Simulation summary

Calculations on the surface step N2H4* + O* → NH2NH* + OH* on an Ru(0001) slab carrying 11.8 preadsorbed O atoms per nm² (periodic surface cell of 1.02 square nanometres) with RPBE//rev-vdW-DF2 (remark: not checked against measurements) yield a reaction energy relative to isolated adsorbed species, without coadsorbate interactions of -0.10 eV. Calculations on the reaction O-H* + MoOF4 → O-MoOF3* + HF on a-SiO2 with an OH site density of 4.1 sites/nm² (1.45 nm² periodic slab model) with r2SCAN+rVV10 (remark: not checked against measurements; one patch of a glass that a learned potential made; the slab has a lower form) yield a ΔE_rxn (separated reactants → adsorbed products) of -0.80 eV, a reaction energy to the fully separated products, referenced to the separated reactants of -0.51 eV and an E_des of the gaseous product of 0.29 eV. With r2SCAN+rVV10//rev-vdW-DF2, we obtain for the reaction cyclo[C(CH2CH3)CH2CH2CH2CHCH]* → cyclo[C(CH2CH3)CH2CH2CHCHCH]* + H* on Mo(111) (remark: not checked against measurements) a reaction energy relative to isolated adsorbed species, without coadsorbate interactions of -0.52 eV. With rev-vdW-DF2, we obtain for the reaction cyclo[CCH(O)CH2CH2CCHCH2CH]* → cyclo[CCH(O)CH2CH2CCHCHCH]* + H* on Rh(111) (remark: not checked against measurements) a reaction energy relative to isolated adsorbed species, without coadsorbate interactions of -0.65 eV.